{"formula": "Fe₃Ga", "sg": "P6₃/mmc", "case": "on the lattice of Ru3Ga", "xc": "GGA-PBE", "net magnetization [μ_B/atom]": 1.77}
{"formula": "tetragonal scheelite BVO", "xc": "PBE+U", "formation energy [eV atom⁻¹]": -2.14}
{"formula": "Cu₂GaAlO₄", "sg": "P3̄m1", "case": "+1% uniaxial strain along [11-20]", "xc": "GGA-PBE", "remark": "doubtful", "hole eff. mass (directional harmonic avg.) [mₑ]": 2.364}
{"formula": "Cd₂SnS₂Se", "sg": "Imm2", "case": "on the lattice of Zn2SnS2Se", "xc": "GGA-PBEsol", "electronic density of states near the Fermi level (within about 0.2 eV) [states/eV per atom]": 0.164}
{"formula": "LuO₂", "sg": "P4/nmm", "xc": "r²SCAN+D4", "electronic density of states near the Fermi level (within about 0.2 eV) [states/eV per atom]": 0.310}
{"formula": "Cu₂NbBiO₆", "sg": "R3̄", "xc": "SevenNet-l3i5 (machine-learned potential)", "compression modulus [GPa]": 122}
{"formula": "BiGe₂SbS₅", "case": "two-dimensional structure", "xc": "GGA-PBE", "remark": "doubtful", "EA [eV]": 4.99}
{"formula": "TaVSe₅", "sg": "I4mm", "xc": "revTPSS", "electronic density of states near the Fermi level (within about 0.2 eV) [states/eV per atom]": 0.654}
{"formula": "IrPd₂NiSi₄", "sg": "Pm", "xc": "MACE-MPA-0 (machine-learned potential)", "compression modulus [GPa]": 162}
{"formula": "molybdenum disulphide (MoS₂)", "case": "two-dimensional structure, +3% uniaxial strain along a shortest lattice vector, other dimensions held", "xc": "PW91", "remark": "doubtful: the k-points may have missed a band edge, or a crossing of bands", "calculated band gap [eV]": 1.28}
{"formula": "Sc₂InN₃", "sg": "P3̄m1", "xc": "r²SCAN+D3(BJ)", "hole eff. mass (directional harmonic avg.) [mₑ]": 0.417}
{"formula": "HfZrSe2Te2", "sg": "Pm", "case": "-1% uniaxial strain along [010]", "xc": "LDA", "electronic density of states near the Fermi level (within about 0.2 eV) [states/eV per atom]": 0.220}